First-principles data

We ran DFT-r2SCAN on Mg2CdZnO4 (P3m1) (P3m1 order with 10% unlike pairs) and found that its relative energy vs. the P3m1 ordering with 20% heteroatomic pairs is 5.154 meV/atom.

When Hf2SSeTe2 (P3m1) (P3m1 order with 40% unlike pairs) is calculated with PET-OMat-S (machine-learned potential) (remark: doubtful: it includes the strain energy of another functional's geometry), the relative energy vs. the P3m1 ordering with 20% heteroatomic pairs is 0.589 meV/atom.

When In<sub>2</sub>GaAlN<sub>4</sub> (No. 156) (P3m1 order with 10% unlike pairs) is calculated with DFT-PBE (remark: doubtful: it includes the strain energy of another functional's geometry), the relative energy vs. the P3m1 ordering with 20% heteroatomic pairs is 0.401 meV/atom.

When Hf<sub>2</sub>SSe<sub>2</sub>Te (No. 156) (P3m1 order with 10% unlike pairs) is calculated with PET-OMAD-S (machine-learned potential) (remark: doubtful: it includes the strain energy of another functional's geometry), the relative energy vs. the P3m1 ordering with 20% heteroatomic pairs is -2.799 meV/atom.

When MgCdZn<sub>2</sub>S<sub>4</sub> (No. 156) (P3m1 order with 30% unlike pairs) is calculated with DFT-PBEsol, the relative energy vs. the P3m1 ordering with 20% heteroatomic pairs is 2.131 meV/atom.

When Zn<sub>4</sub>S<sub>2</sub>SeTe (No. 156) (P3m1 order with 30% unlike pairs) is calculated with DFT-PBE, the relative energy vs. the P3m1 ordering with 20% heteroatomic pairs is 0.434 meV/atom.

We ran DFT-HSE06 on Cd<sub>2</sub>Hg<sub>3</sub>ZnTe<sub>6</sub> (No. 156) (P3m1 order with 10% unlike pairs) (remark: doubtful: it includes the strain energy of another functional's geometry) and found that its relative energy vs. the P3m1 ordering with 20% heteroatomic pairs is 0.508 meV/atom.

We ran DFT (LDA) on SnSSe (No. 156) (P3m1 order with 40% unlike pairs) (remark: doubtful: it includes the strain energy of another functional's geometry) and found that its relative energy vs. the P3m1 ordering with 20% heteroatomic pairs is 2.564 meV/atom.